[PBE0-D3(BJ)//ωB97X-D3(BJ)] homogeneous gas-phase protolytic reaction between SnCl3I and HI producing SnCl2I2 and HCl (remark: the same calculation in ωB97M-V missed its lab check on activation energies): activation enthalpy at 298 K (from separated reactants, singlet path) = 53.7 kJ/mol
[PW6B95-D3(BJ)//ωB97X-D3(BJ)] homogeneous gas-phase protolytic reaction between Hf(CH3O)2(OH)2 and H2O producing Hf(CH3O)(OH)3 and CH3OH (remark: the same calculation in ωB97M-V missed its lab check on activation energies; the saddle lies below the separated products): activation enthalpy at 298 K (from separated reactants, singlet path) = -8.6 kJ/mol
[PW6B95-D3(BJ)//ωB97X-D3(BJ)] gas-phase insertion TaH3Cp2 + SiH2 → TaH2(SiH3)Cp2 (remark: the same calculation in ωB97M-V missed its lab check on activation energies): activation enthalpy at 298 K (from separated reactants, singlet path) = -124.0 kJ/mol
[ωB97M-V//ωB97X-D3(BJ)] homogeneous gas-phase protolytic reaction between SiFI3 and HI producing SiI4 and HF (remark: this method missed its lab check on activation energies): activation enthalpy at 298 K (from separated reactants, singlet path) = 185.8 kJ/mol
[PBE0-D3(BJ)//ωB97X-D3(BJ)] formation of Ti(SiF2CH3)Cl3 from Ti(CH3)Cl3 and SiF2 via gas-phase insertion (remark: the same calculation in ωB97M-V missed its lab check on activation energies): activation enthalpy at 298 K (from separated reactants, singlet path) = 3.9 kJ/mol
[ωB97M-V//ωB97X-D3(BJ)] gas-phase reaction MoO2F2 + (CH3)3CNH2 → MoO2((CH3)3CNH)F + HF (remark: this method missed its lab check on activation energies; the saddle lies below the separated products): activation enthalpy at 298 K (from separated reactants, singlet path) = 19.3 kJ/mol
[r2SCAN-D4//ωB97X-D3(BJ) (ωB97X-V for some structures)] gas-phase ligand exchange between MoHCl4 and SiH4 to form MoH2Cl3 and SiH3Cl (remark: not checked against measurements): activation enthalpy at 298 K (from separated reactants, doublet path) = 42.6 kJ/mol
[r2SCAN-D4//ωB97X-D3(BJ)] gas-phase ligand exchange between AlHCl2 and SiH4 to form AlH2Cl and SiH3Cl (remark: not checked against measurements; the saddle lies below the separated products): activation enthalpy at 298 K (from separated reactants, singlet path) = 66.9 kJ/mol
[PBE0-D3(BJ)//ωB97X-D3(BJ)] homogeneous gas-phase abstraction Rh(η5-C5H4Et)(CO)2 + OH → Rh(cyclo[C(CHCH3)CHCHCHCH])(CO)2 + H2O (remark: the same calculation in ωB97M-V missed its lab check on activation energies): activation enthalpy at 298 K (from separated reactants, doublet path) = -38.8 kJ/mol
[ωB97M-V//ωB97X-D3(BJ)] bimolecular gas-phase abstraction step O + Ga(C2H5)3 → Ga(C2H4)(C2H5)2 + OH (remark: this method missed its lab check on activation energies; the saddle lies below the separated products): activation enthalpy at 298 K (from separated reactants, triplet path) = -99.6 kJ/mol
[PW6B95-D3(BJ)//ωB97X-D3(BJ)] homogeneous gas reaction W(CH3)6 + OH → W(CH2)(CH3)5 + H2O (abstraction route) (remark: the same calculation in ωB97M-V missed its lab check on activation energies): activation enthalpy at 298 K (from separated reactants, doublet path) = -19.6 kJ/mol
[PBE0-D3(BJ)//ωB97X-D3(BJ)] the gas-phase oxidative addition Rh(MeCp) + CH3OH → RhH(CH3O)(MeCp) (remark: the same calculation in ωB97M-V missed its lab check on activation energies): activation enthalpy at 298 K (from separated reactants, singlet path) = -3.5 kJ/mol
[r2SCAN-D4//ωB97X-D3(BJ)] homogeneous gas-phase protolytic reaction between Hf(OH)3Cl and H2O producing Hf(OH)4 and HCl (remark: the same calculation in ωB97M-V missed its lab check on activation energies; the saddle lies below the separated products): activation enthalpy at 298 K (from separated reactants, singlet path) = 8.4 kJ/mol
[PW6B95-D3(BJ)//ωB97X-D3(BJ)] gas-phase oxidative addition Pt(CH3)2(cod) + CH3CH2I → Pt(C2H5)(CH3)2(cod)I, cod: 1,5-cyclooctadiene (remark: the same calculation in ωB97M-V missed its lab check on activation energies; backside and radical paths weren't searched): activation enthalpy at 298 K (from separated reactants, singlet path) = 142.0 kJ/mol
[ωB97M-V//ωB97X-D3(BJ)] gas-phase ligand exchange between InF3 and SiCl(CH3)3 to form InClF2 and SiF(CH3)3 (remark: not checked against measurements): activation enthalpy at 298 K (from separated reactants, singlet path) = -45.1 kJ/mol
[r2SCAN-D4//ωB97X-D3(BJ)] homogeneous gas-phase protolytic reaction between WF6 and HBr producing WBrF5 and HF (remark: the same calculation in ωB97M-V missed its lab check on activation energies; part of the path wasn't followed, so the barrier may be higher): activation enthalpy at 298 K (from separated reactants, singlet path) = 93.9 kJ/mol